Q: What does SevenNet-0+D3(BJ) (machine-learned potential) give for C₄H₁₂Br₄CuN₂ (C2/c, #15) (external pressure of 9 GPa) (remark: doubtful: it relaxed to a cell whose proportions differ from the given one's by over 8%)?
A: The lowest optical phonon at the zone centre (negative if imaginary) is 36.50 cm⁻¹.